Calculated properties

Task: estimate the HSE06 ΔSCF result for an added O atom (bonded to 2 Si at 1.61 to 1.79 Å with an angle of 148°; 2.6 Å into the amorphous Si3N4 from the interface) at interstitial O (charge -2; 2.6 Å into the amorphous Si3N4 from the interface) in a stack of SiO<sub>2</sub>/Si<sub>3</sub>N<sub>4</sub> stack (remark: atoms' shifts narrowly missed their lab check; one small model of the interface; includes this model's interface dipole).
Answer: O 1s chemical shift from the average binding energy in the bulk-like region of the amorphous SiO<sub>2</sub> in the absence of the defect -2.75 eV